Computed values

Compound, Symmetry, System, Method, Remark, Result
Ni2Al3, P-3m1, "Sc-for-Ni substitution, element-rich limits at μ_i = μ_i(pure element) or where a vacancy formation energy reaches zero, other compounds neglected", PBEsol on r²SCAN geometries, not checked against measurements; may not be converged with the cell's size, heat of solution of bulk scandium at the Ni-rich limit 3.31 eV; heat of solution of bulk scandium at the Al-rich limit 1.76 eV
ZrSi2, Cmcm, "Hf-for-Zr substitution, element-rich limits at μ_i = μ_i(pure element) or where a vacancy formation energy reaches zero, other compounds neglected", optB86b-vdW on r²SCAN geometries, not checked against measurements, heat of solution of bulk hafnium at the Zr-rich limit 0.31 eV; heat of solution of bulk hafnium at the Si-rich limit -1.70 eV
NbAl3, I4/mmm, "Re-for-Al substitution, lowest of the nonequivalent sites, elemental-reference or zero-vacancy-energy bounds for the rich limits, equilibrium with other compounds disregarded", optB86b-vdW on r²SCAN geometries, not checked against measurements, heat of solution of bulk rhenium at the Nb-rich limit 1.53 eV; heat of solution of bulk rhenium at the Al-rich limit 2.09 eV
OsAl, Pm-3m, "Mn on Os's site, rich limits set by the pure elements or spontaneous vacancies, ignoring other compounds", r²SCAN, not checked against measurements, heat of solution of bulk manganese at the Os-rich limit -0.23 eV; heat of solution of bulk manganese at the Al-rich limit -1.11 eV
IrSi, Pnma, Fe-for-Si substitution, r²SCAN, not checked against measurements, "Fe impurity formation energy, referenced to bulk Fe and bulk Si 2.36 eV"
Mo2C, Pbcn, "bound S–vacancy pair, with the vacancy on the C site,, S coordinated by 6 Mo, vacancy formation energy included, S referenced to S2 gas and removed C to elemental C", r²SCAN+rVV10 on rescaled r²SCAN geometries, not checked against measurements, dissolution energy neglecting zero-point vibrations 1.19 eV; E_sol incl. r2SCAN ZPE 1.25 eV
single Ni interstitial in silicon-rich amorphous SiN:H with 13% H content, -, "q = +2, E_F = E_g/2 above the VBM, average of the lowest-energy sites of all cells", HSE06 on r²SCAN geometries, not checked against measurements; the glass is a bond-switching model; the glass settled further in some cells, insertion energy relative to an isolated Ni atom -0.61 eV
NiSi, Pnma, Cd on Si's site, PBEsol on r²SCAN geometries, not checked against measurements, "Cd impurity formation energy, referenced to bulk Cd and bulk Si 1.75 eV"
V2AlC, P63/mmc, Fe-for-Al substitution, PBEsol on r²SCAN geometries, not checked against measurements, "Fe impurity formation energy, referenced to bulk Fe and bulk Al 1.17 eV"
niobium interstitial in amorphous Ru80P20, -, "relaxed from the largest voids, site-averaged", RPBE on r²SCAN geometries, not checked against measurements; a learned potential made the glass, heat of solution relative to bulk Nb -0.35 eV
MoN, Pnma, Rh-for-N substitution, r²SCAN, "not checked against measurements; the perfect host can distort, which makes this less sure", solution energy of Rh relative to bulk Rh and N2 5.98 eV
IrO2, P42/mnm, Ge on Ir's site, optB86b-vdW on r²SCAN geometries, not checked against measurements, "Ge impurity formation energy, referenced to bulk Ge and bulk Ir -2.13 eV"